Relaxed structures from a DFT study of these cases:
- P on Si's site with added H near the interface of HfO2/SiO2 on Si(001)
- P on Si's site near the interface of HfO2/SiO2 on Si(001)

They can include metastable forms and reference structures, such as a clean host or a free molecule. Learned potentials proposed many of the starting structures, and made any amorphous part.

A periodic cell (H4Hf33O130PSi121, charge +1), relaxed in r2SCAN:
289
Lattice="10.8885 0 0 0 10.8885 0 1.0762 -0.3654 37.9438" pbc="T T T"
O 2.823 2.761 0.142
O 8.281 8.147 0.189
Si 9.437 9.29 0.237
Si 4.011 3.877 0.266
Si 1.564 1.757 0.399
Si 1.976 7.066 0.355
Si 4.065 9.414 0.387
Si 7.488 1.822 0.545
Si 7.173 6.993 0.469
Si 9.153 3.606 0.578
Si 0.21 8.167 1.52
Si 2.794 0.077 1.592
Si 5.648 2.803 1.632
Si 8.46 0.046 1.691
Si 3.006 5.488 1.702
Si 5.597 8.22 1.708
Si 0.068 2.792 1.829
Si 8.277 5.41 1.775
Si 4.235 1.406 2.95
Si 1.525 4.189 3.043
Si 9.746 6.822 2.975
Si 1.492 9.559 2.975
Si 6.994 9.604 3.01
Si 6.892 4.134 3.138
Si 4.311 6.839 3.107
Si 9.748 1.327 3.173
Si 2.887 2.767 4.347
Si 8.357 8.198 4.335
Si 5.588 0.055 4.354
Si 8.311 2.737 4.419
Si 0.176 5.518 4.415
Si 2.874 8.22 4.363
Si 0.218 -0.021 4.47
Si 5.61 5.502 4.514
Si 4.24 9.579 5.74
Si 1.562 1.408 5.766
Si 6.933 1.395 5.752
Si 4.204 4.115 5.77
Si 9.692 4.126 5.754
Si 1.524 6.877 5.756
Si 7.016 6.88 5.788
Si 9.683 9.529 5.76
Si 8.309 0.026 7.08
Si 2.902 0.053 7.138
Si 5.588 2.765 7.105
Si 11.057 2.763 7.114
Si 2.861 5.5 7.107
Si 8.357 5.493 7.141
Si 5.609 8.232 7.123
Si 11.039 8.192 7.127
Si 9.656 1.391 8.441
Si 4.263 1.423 8.497
Si 6.944 4.132 8.455
Si 1.516 4.152 8.479
Si 4.231 6.845 8.467
Si 9.712 6.846 8.526
Si 1.499 9.565 8.464
Si 6.978 9.591 8.489
Si 10.987 0.011 9.802
Si 2.906 2.82 9.824
Si 8.288 2.757 9.797
Si 5.592 5.486 9.83
Si 2.858 8.204 9.821
Si 5.638 0.079 9.851
Si 11.07 5.487 9.892
Si 8.322 8.214 9.853
Si 1.492 1.413 11.038
Si 4.252 9.573 11.123
Si 9.635 4.104 11.152
Si 6.939 6.848 11.188
Si 6.96 1.458 11.255
Si 4.261 4.165 11.257
Si 1.538 6.87 11.269
Si 9.634 9.579 11.255
Si 2.876 0.095 12.354
Si 11.016 2.7 12.407
Si 8.287 5.472 12.532
Si 5.593 8.238 12.536
Si 8.256 0.059 12.633
Si 11.016 8.221 12.614
Si 5.6 2.808 12.667
Si 2.959 5.557 12.66
Si 1.478 4.082 13.71
Si 1.627 9.618 13.755
Si 4.144 1.381 13.851
Si 9.746 1.358 13.886
Si 9.669 6.754 13.93
Si 6.74 9.7 13.983
Si 7.007 4.163 14.058
Si 4.326 6.982 14.095
Si 2.543 2.544 15.044
Si 10.908 5.186 15.096
Si 0.501 0.217 15.159
Si 8.73 2.96 15.225
O 7.572 8.913 15.182
Si 4.937 10.552 15.216
P 6.12 5.969 15.307
Si 3.231 8.82 15.275
O 1.485 1.438 15.629
Si 8.129 7.453 15.571
O 9.816 4.098 15.716
H 0.791 5.859 16.163
O 3.13 3.299 16.355
O 8.26 2.115 16.537
O 11.097 10.279 16.543
H 5.372 0.099 16.572
O 5.416 5.638 16.719
O 2.383 8.675 16.698
O 8.629 7.523 17.108
Si 1.156 9.386 17.537
O 6.692 3.658 17.782
Si 2.745 3.337 17.93
Si 7.976 2.686 18.035
O 1.229 3.923 18.11
Si 5.513 4.71 18.085
O 10.213 5.784 18.125
O 11.042 8.264 18.131
Si 9.746 7.311 18.292
O 9.387 3.34 18.53
O 4.019 4.213 18.482
O 2.826 1.86 18.567
Si 10.665 4.357 18.746
O 1.841 10.284 18.692
O 7.413 1.551 19.011
O 6.061 5.593 19.307
Si 2.112 0.771 19.533
O 9.002 7.605 19.712
O 0.657 1.393 19.927
O 6.754 10.054 19.995
Si 7.597 0.543 20.267
O 10.863 4.591 20.312
O 9.214 0.312 20.352
Si 6.46 5.185 20.837
O 2.984 0.531 20.861
Si 10.452 1.059 21.056
O 7.902 4.513 21.069
Si 9.236 7.953 21.287
Hf 6.056 8.798 21.342
O 5.335 4.155 21.423
O 6.453 6.652 21.538
O 10.41 8.936 21.557
O 7.175 1.166 21.682
O 3.295 5.735 21.658
O 4.202 8.203 21.849
O 10.052 2.398 21.946
Hf 9.764 4.44 21.889
O 2.916 3.11 22.145
O 1.6 7.687 22.126
O 7.91 8.559 22.107
Si 3.936 4.345 22.192
O 9.383 6.559 22.152
O 11.085 0.262 22.318
Si 3.063 7.17 22.358
O 5.428 10.268 22.587
Hf 3.197 1.016 22.784
Hf 0.739 9.215 23.111
O 11.339 4.804 23.173
O 2.628 9.935 23.278
Hf 7.617 6.631 23.388
Hf 6.627 0.827 23.566
O 4.95 1.937 23.587
O 1.634 1.798 23.723
O 3.877 4.578 23.847
O 6.507 4.991 23.822
Hf 10.476 1.514 23.972
O 8.448 1.96 24.039
O 8.898 4.84 23.984
O 3.388 7.195 24.034
O 5.912 7.607 24.055
Hf 4.469 9.185 24.145
Hf 1.886 3.808 24.191
O 11.51 7.808 24.645
O 10.674 10.571 24.727
Hf 10.467 6.022 24.756
O 8.775 7.448 24.819
O 6.251 10.129 24.907
Hf 7.532 3.587 25.032
Hf 5.068 5.903 24.99
O 3.746 0.318 25.053
O 11.04 3.047 25.261
O 1.415 5.461 25.485
O 6.611 1.651 25.566
Hf 4.572 2.179 25.728
O 2.75 2.993 25.909
O 5.613 3.993 25.931
Hf 2.188 7.302 26.017
O 3.742 8.759 26.035
O 6.733 6.25 26.32
O 3.792 6.011 26.511
O 8.626 9.759 26.535
O 9.828 5.981 26.628
O 1.477 0.76 26.845
Hf 8.324 7.576 26.81
Hf 10.545 10.406 26.793
Hf 6.842 10.627 26.779
O 8.021 3.743 26.92
O 1.302 9.101 26.868
Hf 3.039 10.46 26.91
O 9.944 1.438 27.033
Hf 0.961 2.698 27.171
O 4.71 0.873 27.356
O 6.518 8.795 27.566
Hf 6.533 4.904 27.901
O 9.993 7.934 28.034
O 1.974 6.893 28.074
O 7.286 1.116 28.207
O 10.411 3.895 28.211
O 2.263 3.775 28.325
Hf 8.898 2.476 28.387
O 4.926 3.656 28.454
Hf 3.402 5.454 28.5
O 8.045 6.16 28.555
Hf 9.978 5.836 28.764
O 5.246 6.374 28.852
O 2.788 9.711 28.866
O 10.642 10.322 28.872
Hf 0.857 8.498 28.98
Hf 5.613 1.869 29.212
O 0.939 1.851 29.344
O 7.317 3.455 29.407
Hf 5.774 8.317 29.395
O 5.421 10.474 29.662
O 3.742 1.499 29.901
O 11.094 6.922 30.118
Hf 2.364 2.957 30.208
O 9.296 1.872 30.282
O 2.917 5.103 30.383
O 7.391 8.196 30.369
Hf 3.617 10.356 30.523
Hf 10.911 0.477 30.589
O 9.546 4.662 30.736
O 4.409 8.462 30.892
O 0.935 9.353 30.886
O 5.859 2.495 31.241
Hf 7.938 3.238 31.398
O 1.952 0.854 31.603
O 1.059 3.682 31.655
Si 7.717 8.393 31.94
Si 10.583 4.501 31.957
O 3.505 3.372 32.073
O 7.072 4.92 32.069
Hf 11.17 7.86 32.137
O 9.178 7.827 32.2
O 9.887 0.079 32.278
O 2.398 7.207 32.26
O 7.469 9.94 32.316
Si 4.835 2.592 32.512
Hf 2.52 5.179 32.46
O 7.814 1.697 32.628
O 11.24 5.809 32.626
O 3.213 9.833 32.7
O 6.502 7.58 32.752
Si 8.414 0.236 32.921
O 4.264 1.111 32.891
O 4.72 5.936 32.941
Si 2.749 0.47 32.993
Hf 4.058 7.948 32.959
O 9.752 3.593 33.057
Si 6.371 5.928 33.084
O 5.439 3.316 33.844
O 11.194 8.721 33.924
O 1.919 0.777 34.309
O 2.429 5.196 34.424
O 8.258 0.064 34.547
O 7.177 5.826 34.5
Si 9.969 3.441 34.717
O 3.411 7.614 34.817
O 11.493 2.886 35.06
O 9.247 7.468 35.235
O 3.474 2.539 35.326
O 8.773 2.516 35.251
O 9.629 4.916 35.275
Si 1.941 1.961 35.427
Si 5.1 2.799 35.367
Si 2.429 6.455 35.435
Si 10.743 8.142 35.35
Si 7.797 1.245 35.546
O 6.184 1.572 35.52
Si 8.475 6.061 35.458
O 11.813 6.989 35.733
O 5.42 3.812 36.61
O 10.784 9.233 36.589
O 1.836 1.28 36.898
O 2.849 5.889 36.906
O 7.847 6.002 36.96
O 8.135 0.791 37.053
H 5.787 9.624 37.121
H 10.724 3.669 37.199
O 4.053 7.917 37.867

A periodic cell (H4Hf33O130PSi121, net moment 1 μB), relaxed in r2SCAN:
289
Lattice="10.8885 0 0 0 10.8885 0 1.0762 -0.3654 37.9438" pbc="T T T"
O 2.857 2.709 0.126
O 8.319 8.092 0.182
Si 4.034 3.836 0.278
Si 9.461 9.25 0.255
Si 1.592 1.716 0.403
Si 2.002 7.027 0.363
Si 4.104 9.364 0.401
Si 7.2 6.953 0.484
Si 7.511 1.777 0.553
Si 9.182 3.555 0.588
Si 0.241 8.124 1.529
Si 2.825 0.028 1.594
Si 5.674 2.756 1.639
Si 8.48 -0.002 1.702
Si 3.024 5.441 1.707
Si 5.63 8.173 1.73
Si 0.1 2.742 1.84
Si 8.308 5.361 1.778
Si 4.27 1.351 2.96
Si 9.784 6.767 2.981
Si 1.53 9.507 2.982
Si 7.032 9.548 3.034
Si 1.559 4.133 3.059
Si 6.93 4.077 3.141
Si 4.34 6.779 3.114
Si 9.783 1.27 3.18
Si 5.625 -0.001 4.372
Si 2.926 2.709 4.361
Si 8.347 2.678 4.428
Si 0.21 5.462 4.428
Si 8.401 8.135 4.351
Si 2.909 8.163 4.373
Si 5.644 5.436 4.512
Si 0.255 10.808 4.477
Si 1.606 1.341 5.774
Si 6.979 1.333 5.769
Si 4.253 4.05 5.783
Si 9.731 4.06 5.765
Si 1.563 6.817 5.77
Si 7.054 6.801 5.785
Si 4.281 9.513 5.754
Si 9.732 9.466 5.777
Si 8.359 -0.039 7.097
Si 0.214 2.694 7.12
Si 5.63 2.695 7.127
Si 2.913 5.441 7.112
Si 5.658 8.152 7.12
Si 2.945 -0.015 7.153
Si 8.383 5.414 7.15
Si 11.084 8.128 7.151
Si 4.31 1.345 8.52
Si 9.718 1.318 8.461
Si 6.991 4.042 8.49
Si 1.57 4.083 8.47
Si 4.288 6.776 8.479
Si 9.729 6.775 8.521
Si 1.561 9.493 8.491
Si 7.024 9.506 8.484
Si 11.048 -0.063 9.829
Si 8.341 2.653 9.835
Si 2.953 2.757 9.834
Si 5.637 5.409 9.85
Si 11.108 5.417 9.846
Si 2.935 8.137 9.844
Si 5.687 -0.03 9.855
Si 8.352 8.141 9.869
Si 1.562 1.343 11.065
Si 9.704 4.041 11.136
Si 1.572 6.783 11.214
Si 6.961 6.786 11.216
Si 4.334 9.489 11.19
Si 7.032 1.284 11.277
Si 4.314 4.078 11.277
Si 9.697 9.485 11.268
Si 2.965 0.051 12.402
Si 11.054 2.626 12.409
Si 8.378 5.433 12.494
Si 5.687 2.668 12.625
Si 2.954 5.491 12.614
Si 5.628 8.127 12.645
Si 11.085 8.118 12.591
Si 8.311 -0.123 12.72
Si 1.507 4.019 13.695
Si 1.644 9.576 13.737
Si 4.284 1.283 13.931
Si 9.794 1.27 13.895
Si 7.165 4.001 13.894
Si 9.664 6.769 13.95
Si 4.165 6.948 14.12
Si 6.945 9.396 14.181
Si 2.625 2.508 15.044
O 6.257 4.884 14.998
Si 0.561 0.187 15.136
Si 10.92 5.157 15.069
Si 8.784 2.894 15.189
Si 3.205 8.8 15.275
Si 5.063 10.372 15.27
P 5.894 6.339 15.522
Si 8.025 7.638 15.471
O 1.583 1.376 15.614
O 9.873 4.027 15.708
H 0.832 5.802 16.134
O 3.072 3.35 16.367
O 8.158 2.19 16.53
O 11.114 10.292 16.538
H 5.367 -0.069 16.661
O 2.389 8.68 16.732
O 5.318 6.005 16.969
O 8.636 7.914 17.002
Si 1.173 9.423 17.543
O 6.533 3.771 17.752
Si 2.636 3.452 17.92
Si 7.84 2.817 17.989
O 10.041 5.927 18.001
O 1.106 4.032 18.076
Si 5.393 4.847 18.134
Si 9.668 7.489 18.202
O 11.047 8.338 18.192
O 9.239 3.497 18.498
O 3.885 4.355 18.497
O 2.735 1.993 18.602
Si 10.525 4.514 18.65
O 1.857 10.357 18.682
O 7.315 1.69 19.011
O 5.991 5.621 19.405
Si 2.059 0.85 19.521
O 8.925 7.72 19.656
O 0.584 1.421 19.914
O 6.671 10.167 19.988
Si 7.506 0.667 20.247
O 10.735 4.765 20.224
O 9.118 0.412 20.353
O 2.923 0.623 20.866
Si 6.405 5.221 20.91
Si 10.38 1.128 21.044
O 7.847 4.562 21.154
Si 9.186 8.029 21.233
Hf 6.017 8.87 21.312
O 5.291 4.178 21.492
O 10.375 8.992 21.526
O 6.395 6.707 21.584
O 7.087 1.276 21.674
O 3.272 5.799 21.67
O 10.031 2.486 21.932
Hf 9.745 4.53 21.852
O 4.171 8.274 21.888
O 9.33 6.64 22.118
O 1.567 7.746 22.126
O 7.864 8.636 22.071
O 2.845 3.187 22.181
Si 3.886 4.406 22.223
O 10.992 0.32 22.316
Si 3.028 7.231 22.369
O 5.399 10.325 22.579
Hf 3.146 1.074 22.784
Hf 0.687 9.273 23.094
O 11.307 4.877 23.164
O 2.575 10 23.275
Hf 7.588 6.693 23.38
Hf 6.58 0.897 23.553
O 4.897 1.997 23.595
O 1.581 1.841 23.725
O 6.475 5.054 23.835
O 3.83 4.643 23.874
Hf 10.427 1.571 23.961
O 8.406 2.023 24.026
O 8.867 4.916 23.983
O 3.348 7.252 24.044
O 5.883 7.663 24.088
Hf 4.439 9.236 24.132
Hf 1.839 3.858 24.19
O 11.476 7.867 24.638
O 10.633 10.628 24.725
Hf 10.433 6.081 24.755
O 8.745 7.511 24.821
O 6.219 10.189 24.897
Hf 7.506 3.65 25.027
Hf 5.041 5.963 25.002
O 3.713 0.366 25.056
O 10.998 3.105 25.261
O 1.38 5.516 25.488
O 6.577 1.71 25.56
Hf 4.54 2.232 25.728
O 2.712 3.037 25.906
O 5.584 4.046 25.939
Hf 2.157 7.356 26.01
O 3.714 8.809 26.032
O 6.709 6.295 26.335
O 3.758 6.065 26.515
O 8.598 9.806 26.538
O 9.794 6.03 26.629
Hf 6.811 -0.217 26.767
O 1.45 0.804 26.844
Hf 8.295 7.622 26.811
Hf 10.519 10.453 26.785
O 7.994 3.786 26.92
O 1.272 9.146 26.868
Hf 3.014 10.505 26.908
O 9.919 1.484 27.031
Hf 0.931 2.743 27.164
O 4.687 0.914 27.354
O 6.49 8.841 27.561
Hf 6.506 4.94 27.906
O 9.96 7.974 28.044
O 1.944 6.939 28.073
O 7.262 1.157 28.199
O 10.385 3.937 28.21
O 2.235 3.819 28.319
Hf 8.872 2.518 28.384
O 4.9 3.689 28.459
Hf 3.37 5.501 28.496
O 8.017 6.195 28.565
Hf 9.949 5.876 28.765
O 5.217 6.412 28.852
O 2.764 9.75 28.867
O 10.62 10.364 28.869
Hf 0.828 8.537 28.98
Hf 5.592 1.903 29.21
O 0.921 1.892 29.343
O 7.294 3.491 29.411
Hf 5.755 8.352 29.393
O 5.403 10.507 29.661
O 3.721 1.529 29.896
O 11.072 6.954 30.117
Hf 2.352 2.994 30.199
O 9.276 1.903 30.276
O 2.9 5.135 30.381
O 7.37 8.219 30.369
Hf 3.599 10.385 30.523
Hf 10.895 0.511 30.584
O 9.53 4.686 30.745
O 4.393 8.492 30.89
O 0.911 9.382 30.886
O 5.845 2.517 31.241
Hf 7.923 3.262 31.401
O 1.936 0.876 31.601
O 1.048 3.707 31.652
Si 7.702 8.417 31.937
Si 10.57 4.521 31.962
O 3.497 3.398 32.067
O 7.061 4.944 32.072
Hf 11.156 7.885 32.14
O 9.164 7.856 32.196
O 9.873 0.104 32.27
O 2.385 7.23 32.259
O 7.452 9.966 32.303
Si 4.822 2.612 32.513
Hf 2.507 5.202 32.459
O 7.801 1.719 32.626
O 11.227 5.831 32.626
O 3.195 9.851 32.698
O 6.492 7.605 32.757
Si 8.4 0.257 32.916
O 4.247 1.128 32.877
O 4.713 5.959 32.94
Si 2.732 0.489 32.991
Hf 4.044 7.969 32.962
O 9.751 3.603 33.062
Si 6.363 5.951 33.09
O 5.431 3.323 33.848
O 11.182 8.73 33.932
O 1.907 0.786 34.309
O 2.429 5.203 34.417
O 8.255 0.069 34.537
O 7.171 5.842 34.503
Si 9.97 3.443 34.725
O 3.402 7.622 34.816
O 11.496 2.89 35.063
O 9.243 7.468 35.236
O 3.475 2.54 35.322
O 8.775 2.512 35.25
O 9.624 4.917 35.277
Si 1.942 1.961 35.439
Si 5.102 2.796 35.374
Si 2.429 6.454 35.439
Si 10.74 8.139 35.36
O 6.187 1.567 35.512
Si 8.47 6.062 35.468
Si 7.801 1.241 35.552
O 11.809 6.98 35.721
O 5.431 3.798 36.618
O 10.794 9.218 36.603
O 1.85 1.264 36.899
O 2.853 5.875 36.898
O 8.148 0.77 37.047
O 7.847 5.987 36.966
H 5.831 9.568 37.134
H 10.744 3.61 37.202
O 4.099 7.862 37.869

A periodic cell (H4Hf33O130PSi121, charge -1), relaxed in r2SCAN:
289
Lattice="10.8885 0 0 0 10.8885 0 1.0762 -0.3654 37.9438" pbc="T T T"
O 2.831 2.737 0.102
O 8.293 8.122 0.153
Si 9.441 9.273 0.239
Si 4.012 3.859 0.266
Si 1.573 1.738 0.398
Si 1.981 7.05 0.356
Si 4.076 9.389 0.386
Si 7.491 1.803 0.546
Si 7.18 6.978 0.472
Si 9.159 3.583 0.577
Si 0.217 8.149 1.514
Si 2.803 0.054 1.584
Si 5.65 2.783 1.624
Si 8.462 0.024 1.688
Si 3.005 5.467 1.697
Si 5.607 8.201 1.711
Si 0.078 2.771 1.826
Si 8.286 5.391 1.767
Si 4.245 1.383 2.947
Si 1.534 4.165 3.045
Si 9.758 6.8 2.97
Si 1.502 9.536 2.969
Si 7.006 9.58 3.016
Si 6.896 4.112 3.125
Si 4.316 6.811 3.1
Si 9.757 1.302 3.167
Si 2.9 2.743 4.347
Si 8.375 8.174 4.337
Si 5.599 0.032 4.355
Si 8.314 2.713 4.405
Si 0.184 5.495 4.414
Si 2.882 8.194 4.356
Si 5.614 5.472 4.504
Si 0.228 10.84 4.464
Si 9.692 4.097 5.741
Si 4.25 9.549 5.733
Si 1.575 1.378 5.756
Si 6.949 1.372 5.752
Si 4.218 4.087 5.774
Si 7.024 6.847 5.768
Si 1.535 6.854 5.755
Si 9.703 9.505 5.768
Si 2.914 0.022 7.129
Si 8.328 0.006 7.084
Si 5.601 2.733 7.112
Si 11.055 2.726 7.09
Si 2.871 5.475 7.106
Si 8.352 5.462 7.126
Si 5.629 8.199 7.103
Si 11.06 8.165 7.14
Si 1.499 4.117 8.444
Si 4.276 1.377 8.495
Si 9.683 1.363 8.456
Si 6.965 4.093 8.461
Si 4.26 6.818 8.453
Si 9.697 6.816 8.508
Si 1.534 9.539 8.478
Si 6.99 9.559 8.472
Si 5.658 0.026 9.848
Si 11.009 -0.029 9.823
Si 8.311 2.719 9.819
Si 2.881 2.776 9.775
Si 11.038 5.438 9.85
Si 5.612 5.456 9.818
Si 2.92 8.186 9.824
Si 8.332 8.201 9.851
Si 1.515 1.379 11.057
Si 4.226 4.117 11.175
Si 9.628 4.091 11.189
Si 1.514 6.839 11.155
Si 6.948 6.837 11.178
Si 4.327 9.525 11.185
Si 6.996 1.375 11.252
Si 9.656 9.542 11.285
Si 2.93 0.073 12.378
Si 11.023 2.666 12.424
Si 5.578 2.749 12.539
Si 2.891 5.532 12.516
Si 8.311 5.526 12.551
Si 11.04 8.119 12.585
Si 5.67 8.178 12.635
Si 8.24 -0.045 12.709
Si 1.517 4.05 13.68
Si 1.661 9.536 13.704
Si 4.271 1.296 13.883
Si 9.791 1.268 13.899
Si 6.751 4.329 13.855
Si 9.624 6.839 14.012
Si 4.207 6.886 13.989
Si 7.047 9.355 14.196
Si 2.615 2.497 15.019
O 7.567 3.457 14.965
Si 0.568 0.127 15.109
P 4.999 5.104 15.11
Si 10.944 5.193 15.062
Si 3.274 8.747 15.208
Si 5.114 10.361 15.174
Si 8.969 2.797 15.421
O 1.557 1.354 15.537
Si 7.998 7.564 15.62
O 10.02 4.001 15.788
H 0.894 5.851 16.097
O 2.994 3.242 16.41
O 11.202 10.248 16.545
H 5.326 -0.07 16.581
O 5.46 5.595 16.633
O 2.484 8.651 16.685
O 8.577 2.01 16.797
O 8.87 8.036 17.024
Si 1.29 9.391 17.525
O 6.697 3.606 17.785
Si 2.708 3.406 17.969
Si 5.527 4.705 17.995
O 10.154 5.939 18.043
Si 8.029 2.743 18.126
O 1.213 4.04 18.203
Si 9.811 7.52 18.218
O 11.226 8.319 18.278
O 4.024 4.252 18.462
O 2.829 1.97 18.69
O 9.35 3.53 18.698
Si 10.639 4.557 18.734
O 2.003 10.328 18.653
O 7.437 1.666 19.161
O 6.083 5.585 19.246
Si 2.143 0.791 19.532
O 9.041 7.716 19.68
O 0.65 1.337 19.906
O 6.722 10.113 20.012
Si 7.603 0.571 20.311
O 10.85 4.855 20.308
O 9.208 0.285 20.398
Si 6.418 5.213 20.781
O 2.976 0.547 20.899
Si 10.455 1.063 21.043
O 7.856 4.578 21.137
Si 9.223 7.994 21.256
Hf 6.025 8.825 21.311
O 5.295 4.189 21.398
O 6.378 6.681 21.499
O 10.358 8.99 21.637
O 3.257 5.771 21.665
O 7.205 1.155 21.754
Hf 9.758 4.486 21.828
O 10.063 2.434 21.903
O 4.172 8.246 21.907
O 9.368 6.6 22.14
O 7.864 8.563 22.074
O 2.886 3.144 22.162
Si 3.91 4.379 22.178
O 1.567 7.725 22.15
O 11.1 0.308 22.331
Si 3.026 7.2 22.371
O 5.411 10.288 22.599
Hf 3.183 1.04 22.794
Hf 0.715 9.257 23.136
O 11.312 4.819 23.172
Hf 7.589 6.626 23.322
O 2.61 9.966 23.315
Hf 6.606 0.832 23.594
O 4.94 1.965 23.604
O 1.625 1.829 23.746
O 3.861 4.609 23.841
O 6.48 5.003 23.825
Hf 10.461 1.559 23.944
O 8.875 4.865 23.969
O 5.89 7.606 24.05
O 8.439 1.993 24.054
O 3.351 7.21 24.051
Hf 4.455 9.187 24.129
Hf 1.873 3.838 24.182
Hf 10.437 6.048 24.73
O 11.472 7.842 24.666
O 10.645 10.62 24.73
O 8.721 7.451 24.793
O 6.234 10.127 24.925
Hf 7.526 3.614 25.019
Hf 5.051 5.923 24.986
O 3.741 0.347 25.075
O 11.021 3.073 25.265
O 1.386 5.489 25.478
O 6.6 1.663 25.586
Hf 4.559 2.203 25.736
O 2.738 3.023 25.911
O 5.604 4.014 25.938
Hf 2.164 7.323 26.01
O 3.725 8.775 26.036
O 6.702 6.274 26.334
O 3.767 6.024 26.51
O 8.612 9.775 26.534
O 9.796 6.001 26.608
Hf 6.828 -0.245 26.785
O 1.466 0.781 26.848
Hf 8.301 7.587 26.783
Hf 10.531 10.431 26.784
O 8.006 3.762 26.918
O 1.286 9.126 26.87
Hf 3.03 10.478 26.904
O 9.935 1.46 27.046
Hf 0.946 2.719 27.156
O 4.7 0.89 27.37
O 6.502 8.811 27.57
Hf 6.513 4.915 27.893
O 9.977 7.945 28.024
O 1.954 6.911 28.073
O 7.279 1.129 28.219
O 10.399 3.918 28.206
O 2.243 3.794 28.323
Hf 8.884 2.502 28.384
O 4.907 3.665 28.452
Hf 3.38 5.473 28.491
O 8.026 6.171 28.551
Hf 9.958 5.858 28.748
O 5.224 6.385 28.854
O 2.774 9.725 28.869
O 10.622 10.337 28.87
Hf 0.836 8.515 28.974
Hf 5.6 1.882 29.209
O 0.926 1.867 29.347
O 7.298 3.47 29.408
Hf 5.759 8.323 29.392
O 5.41 10.484 29.667
O 3.728 1.51 29.901
O 11.074 6.937 30.111
Hf 2.354 2.971 30.2
O 9.286 1.891 30.28
O 2.907 5.114 30.38
O 7.374 8.195 30.368
Hf 3.605 10.366 30.522
Hf 10.898 0.492 30.582
O 9.53 4.674 30.732
O 4.395 8.47 30.889
O 0.917 9.363 30.883
O 5.842 2.509 31.239
Hf 7.924 3.249 31.395
O 1.938 0.858 31.6
O 1.045 3.691 31.646
Si 7.703 8.399 31.936
Si 10.567 4.508 31.951
O 3.489 3.379 32.071
O 7.06 4.934 32.062
Hf 11.157 7.869 32.134
O 9.164 7.837 32.195
O 9.872 0.089 32.27
O 2.384 7.214 32.253
O 7.455 9.949 32.302
Si 4.82 2.6 32.511
Hf 2.503 5.186 32.455
O 7.797 1.703 32.615
O 11.226 5.816 32.618
O 3.201 9.838 32.698
O 6.49 7.591 32.755
Si 8.399 0.244 32.913
O 4.251 1.114 32.878
O 4.711 5.944 32.935
Si 2.736 0.475 32.99
O 9.741 3.596 33.049
Hf 4.044 7.952 32.957
Si 6.36 5.936 33.084
O 5.429 3.319 33.84
O 11.179 8.727 33.918
O 1.906 0.776 34.304
O 2.423 5.199 34.413
O 8.244 0.065 34.534
O 7.168 5.829 34.495
Si 9.961 3.44 34.715
O 3.396 7.616 34.808
O 11.487 2.884 35.043
O 8.761 2.513 35.233
O 9.236 7.467 35.216
O 3.465 2.539 35.304
O 9.619 4.916 35.263
Si 10.732 8.143 35.348
Si 1.934 1.958 35.429
Si 5.092 2.799 35.368
Si 2.419 6.453 35.434
Si 7.789 1.242 35.546
O 6.175 1.567 35.505
Si 8.466 6.061 35.46
O 11.798 6.981 35.706
O 5.417 3.811 36.601
O 10.783 9.228 36.582
O 1.835 1.271 36.889
O 2.839 5.883 36.894
O 8.138 0.782 37.04
O 7.839 5.996 36.954
H 5.796 9.593 37.114
H 10.716 3.632 37.186
O 4.07 7.887 37.848
